DFT results

## ordered Mg₀.₅Zn₀.₅O [No. 123]
DFT (PBEsol) results
formation energy: -2.21 eV per atom

## ordered In₀.₇₅Ga₀.₂₅Te₀.₂₅Se₀.₇₅ [No. 156]
MACE-MPA-0+D3(BJ) (machine-learned potential) results
formation energy: -0.44 eV per atom

## Ge₂Sb₂Te₅ [No. 8]
PET-OMat-S (machine-learned potential) results
formation energy: -0.08 eV per atom
observed: Ge2Sb2Te5 (layered tetradymite-like, P-3m1): formation enthalpy -96.16 kJ/mol (298 K, silver-saturated, extrapolated from 455-505 K, EMF of galvanic cells)

## CdO₄Se [No. 63]
MACE-MPA-0 (machine-learned potential) results
formation energy: -1.03 eV per atom
observed: CdO4Se (phase not stated): formation enthalpy -633 kJ/mol, or -1.093 eV/atom (single crystal, 298 K)

## Hf₂N₃Ti [No. 71]
DFT (PBEsol) results
formation energy: -1.95 eV per atom

## ordered Zr₀.₅Ti₀.₅PCl [No. 6], ultrathin sheet, 1-layer
r2SCAN+D3(BJ) results
formation energy: -1.18 eV per atom

## ordered Ga₀.₂Al₀.₈P [No. 82]
DFT (PBE) results
formation energy: -0.59 eV per atom

## GaIn₅Se₅Te, ultrathin sheet
PBE+rVV10L results
remark: doubtful: it includes the strain energy of another functional's geometry
formation energy: -0.40 eV per atom

## MgCd3Zn2O6 [P3m1]
MACE-MPA-0 (machine-learned potential) results
formation energy: -1.49 eV per atom

## ordered W₀.₅Mo₀.₅S₂ [No. 8]
PET-OMAD-S+D3(BJ) (machine-learned potential) results
formation energy: -1.06 eV per atom

## Ti2N2O [Cmc21]
MACE-MPA-0+D3(BJ) (machine-learned potential) results
formation energy: -1.86 eV per atom

## 1T-Se₂Ti
rev-vdW-DF2 results
formation energy: -1.15 eV per atom

## HfO₈TaW₂ [No. 2]
DFT (PBE) results
remark: doubtful: it includes the strain energy of another functional's geometry
formation energy: -2.32 eV per atom

## I₃P₃Pt₄Tl₂ [No. 156]
PW91 results
remark: doubtful: it includes the strain energy of another functional's geometry
formation energy: -0.23 eV per atom

## CdHg5S6 [Pm]
DFT (PBE) results
formation energy: -0.24 eV per atom

## KO₃Pd₂ [No. 166]
SCAN results
remark: doubtful: it includes the strain energy of another functional's geometry
formation energy: -1.01 eV per atom